Computed values

| formula | symmetry | case | theory | remark | result |
|---|---|---|---|---|---|
| In<sub>2</sub>Al<sub>2</sub>P<sub>3</sub>As | P3m1 | Hg<sub>Al</sub> defect (next to 1 As and 3 P), 1 in every 8 substituted | r²SCAN+D3(BJ) | - | calculated largest energy gap near the Fermi level 1.677 eV; calculated highest occupied to lowest unoccupied eigenvalue gap 0.000 eV |
| Ba<sub>2</sub>Au<sub>3</sub>CuAs<sub>4</sub> | C222 | - | r²SCAN | - | lattice parameter along the a axis 6.556 angstrom; b 6.587 angstrom; c 10.43 angstrom |
| CrNi5Zn4 | P4/mmm | (110) surface, 5.5 Å film | PBEsol | doubtful: the cells may be in different spin or electronic states, so their differences needn't come from the stated change | DOS within ~0.2 eV of E<sub>F</sub> 0.549 states/eV per atom |
| Pb<sub>5</sub>SnS<sub>6</sub> (010) surface | C2/m | film 18.7 angstroms in thickness | r²SCAN+rVV10 | doubtful: the gap is so narrow that the bands may be crossed or inverted | calculated band gap 0.05 eV |